Task: estimate the GGA-PBEsol result for SrZrO<sub>3</sub> perovskite with 2 Y on Sr sites and 1 strontium vacancy per 8 f.u. (lowest-energy ordering sampled, stress-free Pm structure) (remark: not checked against measurements).
Answer: softest optical mode frequency at Γ (39 atoms per cell, LO-TO splitting not included) 63 1/cm and highest Γ-point optical phonon frequency (39-atom cell, without LO-TO splitting) 776 1/cm

Q: What does GGA-PBEsol give for perovskite BaTiO3 with 4 K for Ba and 4 Nb for Ti in 8 formula units (one quasi-random cell, stress-free, space group Cc) (remark: not checked against measurements)?
A: The softest optical mode frequency at Γ (40 atoms per cell, LO-TO splitting not included) is 63 1/cm and the highest Γ-point optical phonon frequency (40-atom cell, without LO-TO splitting) is 846 1/cm.

Task: estimate the GGA-PBEsol result for (Mg, Sb) co-doped rutile TiO<sub>2</sub> with 1 Mg and 2 Sb on Ti sites in 16 formula units (lowest-energy configuration found, zero stress, space group P1) (remark: not checked against measurements; the rutile cell can't hold a distortion that may lower it).
Answer: softest optical mode frequency at Γ (48 atoms per cell, LO-TO splitting not included) 46 1/cm and highest Γ-point optical phonon frequency (48-atom cell, without LO-TO splitting) 812 1/cm

Task: estimate the GGA-PBEsol result for (Dy, Ta) co-doped rutile TiO<sub>2</sub> with 1 Dy and 1 Ta on Ti sites in 16 formula units (energetically most favorable arrangement found, stress-free monoclinic cell (Cm)) (remark: not checked against measurements; the rutile cell can't hold a distortion that may lower it).
Answer: softest optical mode frequency at Γ (48 atoms per cell, LO-TO splitting not included) 38 1/cm and highest Γ-point optical phonon frequency (48-atom cell, without LO-TO splitting) 820 1/cm

Task: estimate the GGA-PBEsol result for a perovskite cell of 8 BaZrO<sub>3</sub> units with 2 of its zirconium atoms replaced by tin (one quasi-random cell, stress-free, space group Cmcm) (remark: not checked against measurements; its symmetry isn't settled).
Answer: softest optical mode frequency at Γ (40 atoms per cell, LO-TO splitting not included) 28 1/cm and highest Γ-point optical phonon frequency (40-atom cell, without LO-TO splitting) 790 1/cm

Q: What does GGA-PBEsol give for a perovskite cell of 8 SrZrO<sub>3</sub> units with 1 of its zirconium atoms replaced by germanium (P-1 structure at its equilibrium lattice parameters) (remark: not checked against measurements)?
A: The softest optical mode frequency at Γ (40 atoms per cell, LO-TO splitting not included) is 58 1/cm and the highest Γ-point optical phonon frequency (40-atom cell, without LO-TO splitting) is 796 1/cm.

Q: What does GGA-PBEsol give for (Ga, Li)-codoped rock-salt MgO (1 Ga and 1 Li replacing Mg, 16 formula units) (most stable of the configurations tested, unstressed I4/mmm structure) (remark: not checked against measurements)?
A: The softest optical mode frequency at Γ (32 atoms per cell, LO-TO splitting not included) is 193 1/cm and the highest Γ-point optical phonon frequency (32-atom cell, without LO-TO splitting) is 590 1/cm.

Task: estimate the GGA-PBEsol result for a perovskite cell of 8 KTaO<sub>3</sub> units with 2 of its potassium atoms replaced by sodium (one SQS supercell relaxed to zero stress, P4/mmm symmetry) (remark: not checked against measurements).
Answer: softest optical mode frequency at Γ (40 atoms per cell, LO-TO splitting not included) 53 1/cm and highest Γ-point optical phonon frequency (40-atom cell, without LO-TO splitting) 934 1/cm

Q: What does GGA-PBEsol give for a superlattice of alternating (111) layers of perovskite CaTiO<sub>3</sub> and CaHfO<sub>3</sub> (P21/c symmetry, alternating blocks of 1 and 1 cation planes, mechanically free) (remark: not checked against measurements)?
A: The softest optical mode frequency at Γ (40 atoms per cell, LO-TO splitting not included) is 82 1/cm and the highest Γ-point optical phonon frequency (40-atom cell, without LO-TO splitting) is 793 1/cm.